When an extra N atom in amorphous Al60Ti40 (in one cell, at the most stable site, with nearby atoms Ti 1.94, Ti 1.98, Ti 2.11, Ti 2.12, Ti 2.14 Å away, without zero-point energy) is calculated with DFT (r2SCAN) (remark: not checked against measurements; a learned potential made the glass), the incorporation energy per atom at the most stable site (N2 gas reference) is -2.87 eV. We ran hybrid DFT (HSE06) on the Zn_Ti defect in anatase TiO2 (I41/amd, tetragonal) (net spin 1 μB at charge +1 and 0 μB at charge 0) (remark: the same atoms are lower as another defect; such barriers missed their lab check, and real ones can be far lower) and found that its classical e⁻ capture barrier (CCD curve crossing, q_initial = +1) is 0.30 eV. When HfF + H → Hf + HF, all adsorbed, on Si-terminated HfSi(210) (axes b < c < a) is calculated with rev-vdW-DF2 (remark: this method puts whole depositions too far uphill), the reaction energy at infinite separation of the adsorbed species is 2.32 eV. When a Cl atom (bonded to B; Cl-B 1.90 Å; one of 2 alike) of intact adsorbed BCl3 on bare GaAs(110) (coverage 0.74 per nm²) is calculated with HSE06 ΔSCF on r2SCAN+rVV10 geometries (remark: its lab check passed, but had no case like this), the Cl 2p3/2 binding energy (referenced to the vacuum level of the adsorbate-free surface, calibrated to one measured line) is 204.24 eV. We ran HSE06 on r2SCAN geometries on InAs (F-43m) with Sc on 3.12% of the In sites (5.6×10²⁰ cm⁻³) (periodic array of neutral dopants, at the undoped r2SCAN+rVV10 lattice, no spin-orbit coupling) (remark: this method missed its lab check) and found that its theoretical doping-induced change in the separation of the host-like conduction and valence band edges is 0.167 eV. We ran r2SCAN+rVV10 with PBEsol's Born charges and ε∞ on perovskite BaTiO3 with 1 La for Ba and 1 Na for Ba in 8 formula units (lowest arrangement found, stress-free, space group Cm, pseudocubic axes a ≤ b ≤ c, single domain at 0 K and fixed strain) (remark: this method missed its lab check; functionals disagree over twofold along one direction; the cell is polar, so this may be a frozen ferroelectric's response; its force constants are noisier than usual) and found that its directionally averaged static relative permittivity εr is 91.3, its static dielectric constant along a is 126, its static relative permittivity along the b axis is 73.9 and its εc(0) is 73.9. When the bcc-Mo Σ17(530)[001] STGB (solute: Sn) (1.15 solute atoms per nm²) is calculated with RPBE (remark: the same calculation in r2SCAN missed its lab check), the segregation energy at the most stable site, relative to the most stable site in bulk Mo (negative = bound) is -0.78 eV. When an O atom (bonded to 1 In and 2 Ga; 3.32 Å from the defect) at an O vacancy with one H 2.3 Å away (charge -1; as H on metal; the missing O was bonded to 1 In and 3 Ga; the metals nearest to the vacant site are Ga at 1.6 Å, Ga at 1.7 Å, Ga at 2.3 Å, In at 2.7 Å and Ga at 3.3 Å) in amorphous In-Ga-O with In:Ga = 1:2 is calculated with HSE06 on r2SCAN geometries (remark: such values missed their lab check; a learned potential made the glass; metals trap two of the electrons, and in HSE06 such forms are almost never as stable as charge +1), the NQCC C_Q for ¹⁷O is 6.03 MHz.